Task: estimate the r2SCAN+U result for the (11$\bar{2}$0) AgCoF$_3$ surface in R$\bar{3}$c, no. 167 (2 F termination above F, from the bulk band edges).
Answer: electron affinity 4.48 eV

Q: What does r2SCAN+U give for the (010) surface of CaFeGaO4 in Cmcm (ending in half a plane of O over FeGa, from the bulk band edges)?
A: The electron affinity is 4.98 eV.

Task: estimate the r²SCAN result for the (001) LaNi$_4$Rh surface in Cmmm, no. 65 (Ni$_2$Rh termination above LaNi$_2$).
Answer: work function 4.74 eV

Task: estimate the r²SCAN result for the (111) MnPtSb surface in F$\bar{4}$3m, no. 216 (Mn termination above Pt).
Answer: work function 3.51 eV